Calculated properties

Task: estimate the RPBE//r2SCAN+rVV10 result for the etch step (*Si)3CF + F(g) → (*Si)2CF2 + *Si• (F• breaking the C-Si back bond, from the C side) on 4H-SiC(000-1):F (1 ML, one F per top C atom) (simulation cell with a 0.98 nm² cross-section parallel to the surface) (remark: not checked against measurements; on the hexagonally stacked one of this polytype's two terraces).
Answer: adsorption energy before reaction (negative if bound) -0.12 eV

Task: estimate the transition-state theory on r2SCAN+rVV10 result for the reaction NH2* + H2O2 → OOH* + NH3 (surface group's replacement) on GaN (10-10) facet with one Ga–NH<sub>2</sub> bond per top Ga and one N–H bond per top N (calculated in a cell of 0.99 square nanometers) (remark: not checked against measurements).
Answer: log10 of the rate constant (s⁻¹) for reaction from the adsorbed state at 300 °C 5.2 and log10 of the rate constant (s⁻¹) for reaction from the adsorbed state at 400 °C 6.2

Task: estimate the r2SCAN+rVV10 result for a surface Si atom (bonded to O and 2 C, and to O of the adsorbate; 1.8 Å below the adsorbate-free surface's top heavy atom) beside reacted MeCHO (turned into C3H7O (with CH3 from the slab, on Si)) on a-SiO<sub>2</sub> with 2.1 OSiMe3/nm² and 2.1 OH/nm² (coverage 0.69 × 10¹⁴ cm⁻²) (remark: one small patch, and a learned potential made the glass; the surface is metastable, as it has a lower form; other products may be lower).
Answer: d(Si–O) 1.65 Å, smallest bond length d(Si–C) 1.84 Å, d<sub>max</sub>(Si–C) 1.86 Å and bond length between surface Si and adsorbate O 1.64 Å

Task: estimate the PBEsol ΔSCF on r2SCAN+rVV10 geometries result for a Hf atom (bonded to 4 N, and to O of the surface) of intact adsorbed Hf(NEtMe)4 on Si(100)-(2×1) with every dimer capped by one OH and one H, the OH groups aligned on one side of the row (coverage 0.42 × 10¹⁴ cm⁻²) (remark: its lab check passed, but had no case like this; the surface is metastable, as it has a lower form; its calibration, in a metal, may not carry over; at best metastable, as a reacted form is lower; less sure for a transition metal in a compound).
Answer: E<sub>B</sub>(Hf 4f7/2) (adsorbate-free surface E<sub>vac</sub> = 0, calibrated to one experimental line) 19.64 eV

Q: What does rev-vdW-DF2 give for an ordered monolayer of the carboxylic acid C12H24O2 (R-COOH → RCOO* + ½ H2, R = undecyl) on bare Au(111) surface (4.58 molecules per square nanometre, with 1 in the computational cell) (remark: this kind of calculation missed its lab check; without the herringbone reconstruction)?
A: The monolayer thickness d between the uppermost atoms of the uncoated substrate and of the molecules, neglecting H is 14.4 Å.

Task: estimate the r2SCAN on r2SCAN+rVV10 geometries result for a surface Pt atom (bonded to H and 9 Pt, and to Ge of the adsorbate; 0.1 Å above the adsorbate-free surface's top heavy atom; one of 3 alike) beside reacted GeH4 (split into GeH (on Pt) and 3 × H (on Pt)) on bare Pt(111) (coverage 0.94 per nm²) (remark: other products may be lower).
Answer: ground-state partial charge on Pt from Bader analysis -0.18 e and q<sub>Bader</sub>(Pt) with the core hole (hole charge included) -0.09 e

Task: estimate the r2SCAN+rVV10 result for the reaction GeCl4(g) + H* → GeCl3* + HCl(g) (exchange with a surface group; the two bonds swap partners) at a surface Ge atom next to Ge on Si(001)-(2×1):H (calculated in a cell of 2.36 square nanometers) (remark: not checked against measurements).
Answer: reactant adsorption energy (negative if bound) -0.33 eV and E(separated products) − E(separated reactants) -0.44 eV

Q: What does r2SCAN+rVV10 on rev-vdW-DF2 geometries give for an ordered monolayer of the phosphonic acid C12H11O3P (R-PO(OH)2 → RPO3H* + H*, R = biphenyl-4-yl, H* on a surface anion) on bare rutile SnO<sub>2</sub>(110) (remark: not checked against measurements; sensitive to the slab's thickness; a small difference, which magnifies errors; at one density or more, a proton has passed between the heads, so the equation gives their average form; at one density or more, protons moved, so the layer isn't quite the equation's product)?
A: The grafting energy per additional molecule between grafting densities of 2.33 and 3.11 nm⁻² (negative = favourable) is -2.8 eV.

Q: What does r²SCAN give for an O atom (bonded to 1 In and 3 Zn; to 1 In and 2 Zn without the defect; 3.37 Å from the defect) at two interstitial H from a split H2 (charge 0; as one H on metal and a hydroxyl; the metals nearest to either H are Zn at 1.9 Å, In at 1.9 Å, Ga at 2.4 Å, In at 2.5 Å and Zn at 3.2 Å) in low-density a-InGaZnO<sub>4</sub> (ρ = 4.75 g/cm³) (remark: not checked against measurements; a learned potential made the glass; with the core hole its sign may differ)?
A: The initial-state oxygen 1s core-electron binding energy minus its mean value in the film without defects is -0.01 eV and the ΔE<sub>B</sub>(O 1s, initial state) with respect to the same site in the defect-free cell is 0.07 eV.

Task: estimate the result of a mean-field microkinetic model on optB88-vdW//rev-vdW-DF2 (worse than guessing on published processes) for thermal Ru ALD on the Ru(10-15) surface with Ru(PhEt)(1,3-CHD) precursor followed by HCOOH co-reactant (doses: 10 Pa for 2 s then 100 Pa for 10 s, with 5 s purges, PhEt: ethylbenzene, chd: 1,3-cyclohexadiene) (remark: this model missed its lab check; every site acts as a step edge in the model; the precursor already loosens a ligand as it lands; the model has no sink for the precursor's carbon, so any that stays limits growth; no sign that the precursor is stable).
Answer: maximum deposition temperature within the ALD window, scanned from 50 to 400 °C 75 °C

Q: What does rev-vdW-DF2 on r2SCAN+rVV10 geometries give for the reaction Sn-O + HF → Sn-F + H-O of one molecule with one Sn-O bond in amorphous ZnSnO3 (at one 2.08 Å bond picked as typical, with the attacked Sn bonded to 6 O, and the leaving O to 2 Zn and 2 Sn at angles of 100°, 102° and 129° to the bond) (remark: the same calculation in r2SCAN+rVV10 missed its lab check on reaction energies; a learned potential made the glass; other bonds change too; the search is unsure in glasses with a metal; the molecule falls apart with no barrier; the attacked bond doesn't fully break; includes a lasting rearrangement of the glass)?
A: The Δ<sub>r</sub>E relative to the infinitely separated molecule and glass, negative if exoergic is 0.00 eV.

Task: estimate the HISS result for interstitial-type H defect near the boundary of non-crystalline La<sub>2</sub>O<sub>3</sub> on non-crystalline SiO<sub>2</sub> (5.5 Å deep in the a-La<sub>2</sub>O<sub>3</sub> layer measured from interface 1, with bonds to 1 La and 1 O when charged +2, and to 4 La when charged -1) (remark: one site in one model; includes a wider rearrangement of the stack; not converged with the cell's size; its depth differs with its charge; the same calculation in HSE06 missed its lab check).
Answer: Fermi level above the amorphous La<sub>2</sub>O<sub>3</sub> VBM at which charge states +1 and -1 have equal formation energy 3.85 eV

Q: What does PBEsol give for N diffusion along the Cu(111)/β-Si<sub>3</sub>N<sub>4</sub>(0001) coincidence interface (lattices matched 9:1 by surface cells, in-plane rotation 0°, Si<sub>3</sub>N<sub>4</sub> lattice strained to fit by -0.3% and -0.3%) (remark: the same calculation in r2SCAN missed its lab check; an idealized interface)?
A: The relative energy of substitutional N, referenced to the most stable N state there is 0.58 eV and the energy of the N interstitial relative to the lowest-energy N configuration there is 0.00 eV.

Q: What does HSE06 give for a Pt substitutional on Ga in zinc-blende GaAs (space group F-43m, No. 216) (ground-state configuration in each charge state) (remark: the spin is unsure)?
A: The hydrostatic strain-induced shift in formation energy for charge state q = 0 at ΔV/V = -1.5% is -2 meV, the hydrostatic strain-induced shift in formation energy for charge state q = 0 at ΔV/V = +1.5% is 2 meV, the strain-induced change in formation energy of the defect in charge state 0, most favourable orientation, (001) biaxial strain of -2% is -10 meV, the strain-induced change in formation energy of the defect in charge state 0, most favourable orientation, (001) biaxial strain of +2% is -3 meV, the formation energy at -1% strain under [110] uniaxial stress relative to the unstrained crystal, charge state 0, energetically most favourable orientation is -2 meV and the formation energy at +1% strain under [110] uniaxial stress relative to the unstrained crystal, charge state 0, energetically most favourable orientation is 0 meV.

Q: What does DD-PBE0 on HSE06 geometries give for a complex of an In substitutional on Ga and a missing Ga atom in β-Ga<sub>2</sub>O<sub>3</sub> (space group C2/m, No. 12) (charge -1, spin 1, on the Ga site with 4 O at a mean 1.84 Å and the Ga site with 6 O at a mean 2.00 Å, about Cs symmetry, nucleus: Ga with 6 O at 1.91 to 2.09 Å, 1.98 Å from the atom with the most spin, mean of 2 alike) (remark: the isotropic part lacks core polarization)?
A: The gallium-69 contact hyperfine constant is -42.0 MHz and the dipolar hyperfine coupling T(⁶⁹Ga) (A∥ = A<sub>iso</sub> + 2T) is -0.23 MHz.

Q: What does r²SCAN give for hexagonal ZnO (space group P6<sub>3</sub>mc, No. 186) (wurtzite, under hydrostatic tensile stress)?
A: The effective elastic constant of the slowest sound wave at a mean linear strain of 10% is 22.6 GPa.

Task: estimate the PBEsol ΔSCF on r2SCAN+rVV10 geometries result for a C atom (bonded to 3 H and Si; one of 3 alike) of intact adsorbed SiMe3(OH) on OH-terminated amorphous HfO<sub>2</sub> (6.7 OH nm⁻²) (coverage 0.84 × 10¹⁴ cm⁻²) (remark: its lab check passed, but had no case like this; one small patch, and a learned potential made the glass).
Answer: E<sub>B</sub>(C 1s) (adsorbate-free surface E<sub>vac</sub> = 0, calibrated to one experimental line) 288.78 eV

Q: What does harmonic transition-state theory on r2SCAN+rVV10//rev-vdW-DF2 give for decomposition of adsorbed SiH(CH<sub>3</sub>)<sub>3</sub> to adsorbed SiH(CH<sub>3</sub>)<sub>2</sub> and adsorbed CH<sub>3</sub> on Ir(111) with 11.6 preadsorbed F atoms per nm² (1.03 nm² of surface per periodic cell) (remark: the same calculation in rev-vdW-DF2 missed its lab check on clean surfaces' barriers; any barrier to entering the layer is left out; only an estimate, as no saddle converged; may be too fast, as any rise to the separated fragments isn't counted)?
A: The log10 of the reactive sticking coefficient at 300 °C, neglecting site blocking by the layer is 0.0.

Q: What does optB86b-vdW on r2SCAN geometries give for Os diffusing by the vacancy mechanism in trigonal W<sub>2</sub>C (space group P-31m, No. 162) (substitutional on the W site, paired with V_W) (remark: the same calculation in r2SCAN missed its lab check)?
A: The Q at fixed vacancy concentration is 2.43 eV.

Task: estimate the r²SCAN result for a Ga atom (bonded to 4 O; 2.77 Å from the defect) at an O vacancy holding two H (charge +2; as one H on metal and a hydroxyl; the missing O was bonded to 2 In and 2 Ga; nearest metals Ga at 2.0 Å, In at 2.3 Å, Ga at 2.3 Å, In at 3.0 Å and In at 3.3 Å) in a-In-Ga-O (cation ratio In:Ga = 1:1) (remark: such values missed their lab check; a learned potential made the glass).
Answer: C_Q (e²qQ/h) of ⁷¹Ga 23.5 MHz and EFG asymmetry parameter η 0.29

Q: What does DD-r2SCAN give for a complex of a Si substitutional on Al and a H interstitial defect in α-Al<sub>2</sub>O<sub>3</sub> (M<sub>tot</sub> = 1 μ_B at q = -1, M<sub>tot</sub> = 0 μ_B at q = -2, metastable state at q = -2)?
A: The configuration-coordinate difference ΔQ between the q = -1 and q = -2 equilibrium geometries is 1.68 amu^½ Å and the maximum atomic displacement between charge states -1 and -2 is 0.15 Å.

Task: estimate the result of a mean-field microkinetic model on rev-vdW-DF2 (worse than guessing on published processes) for thermal ALD of CuAl on Al/Cu-terminated η2-CuAl(001) (axes b < c < a) from [Cu(iPr-amd)]2, then AlI3, then H2 (doses: 10 Pa for 2 s then 100 Pa for 10 s then 100 Pa for 10 s, with 5 s purges, iPr-amd: N,N'-diisopropylacetamidinate) (remark: this model missed its lab check; growth from the precursor alone may be false; the precursor already loosens a ligand as it lands; the model has no sink for the precursor's carbon, so any that stays limits growth; no growth of CuAl, with solid C favoured; that may be false, as this functional puts deposition too far uphill; not yet steady).
Answer: net areal density of Al atoms added per cycle at 300 °C 0.00 atoms/nm² and net areal density of Cu atoms added per cycle at 300 °C 0.014 atoms/nm²

Q: What does r2SCAN-D4/SMD//B3LYP-D4 give for the SiF<sub>2</sub>-NH Si-N bond of the silicon nitride model ring SiF<sub>2</sub>NH(SiH<sub>2</sub>NH) broken by HF with H<sub>3</sub>O⁺ in water (3 extra explicit H2O, [preassociated etchant] = 1 M, associative mechanism) (remark: this method missed its lab check; in ωB97M-V/SMD it lies below a neighboring minimum, so is no barrier from that side; a structure keeps a stray imaginary mode)?
A: The free energy of the second transition state (Si–N bond breaking) relative to the isolated reactants at 25 °C is -82.4 kJ/mol.

Q: What does RPBE give for Y_1 on Zn(0001) (remark: the same calculation in r2SCAN+rVV10 missed its lab check on metal adatoms)?
A: The atomic adsorption energy with respect to the isolated atom (negative means binding) is -2.752 eV.